Q: What does r2SCAN+SOC give for electrons as charge carriers in Rb$_2$TeSe$_4$ (space group C2/m, No. 12) (remark: The undoped crystal's own electrons and holes change the coefficient by 10 μV/K or more up to 10¹⁸ per cm³ at 900 K, and the second set's often at heavier doping and lower temperature too. Those values hang on the gap, and on giving electrons and holes the same relaxation time. r2SCAN usually makes a gap too narrow. HSE06 gives these bands a gap of 1.62 eV)?
A: The absolute Seebeck coefficient S(T = 300 K) at doping level N = 1e+18 cm⁻³ is -538 uV/K, the absolute Seebeck coefficient S(T = 300 K) at doping level N = 1e+19 cm⁻³ is -340 uV/K, the absolute Seebeck coefficient S(T = 300 K) at doping level N = 1e+20 cm⁻³ is -155 uV/K and the absolute Seebeck coefficient S(T = 300 K) at doping level N = 1e+21 cm⁻³ is -57 uV/K.